{"formula": "clean α-Al₂O₃(0001)", "case": "Si atom (in Cl2Si; bonded to 2 Cl, and to 3 O of the surface) of the adsorbed product of the step SiCl3* → SiCl2* + Cl* (earlier: Si2Cl6 dissociates at its bond to SiCl3; SiCl3 = trichlorosilyl), surface concentration Γ = 0.73 nm⁻²", "xc": "r²SCAN on r²SCAN+rVV10 geometries", "remark": "the product may have lower forms", "ground-state QTAIM charge of Si [e]": 3.06}
{"formula": "adsorbate-free Pd(111)", "case": "Si atom (in SiH; bonded to H, and to 3 Pd of the surface) of reacted SiH2I2 (split into SiH (on Pd), H (on Pd) and 2 × I (on Pd)), surface concentration Γ = 0.95 nm⁻²", "xc": "r²SCAN on r²SCAN+rVV10 geometries", "remark": "other products may be lower", "ground-state QTAIM charge of Si [e]": 1.83, "Bader atomic charge q(Si) in the core-hole final state, hole charge counted [e]": 0.62, "screening electrons gained by the adsorbate with the core hole (Bader count, which overstates charge transfer)": 1.89}
{"formula": "hexagonal La2O3", "sg": "P-3m1", "case": "Si on La's site next to Y on La's site, charge +1, atom: Si with 4 O at 1.64 to 1.68 Å, part of the defect", "xc": "DFT-r2SCAN", "Si Bader charge q (ground state) [e]": 3.15}
{"formula": "Cl–Si(111) (one Si–Cl bond per top-layer atom)", "case": "surface Si atom (bonded to 3 Si, and to O of the adsorbate; 2.8 Å below the adsorbate-free surface's top heavy atom) beside reacted H2O2 (split into H2O (with no bond to the surface) and O (on Si)), surface concentration Γ = 0.87 nm⁻²", "xc": "r²SCAN on r²SCAN+rVV10 geometries", "remark": "other products may be lower", "ground-state QTAIM charge of Si [e]": 0.82, "Bader atomic charge q(Si) in the core-hole final state, hole charge counted [e]": -0.37}
{"formula": "adsorbate-free Cu(111)", "case": "Si atom (bonded to 3 N and C) of intact adsorbed SiMe(NMe2)3, surface concentration Γ = 1.14 nm⁻²", "xc": "r²SCAN on r²SCAN+rVV10 geometries", "ground-state QTAIM charge of Si [e]": 2.98}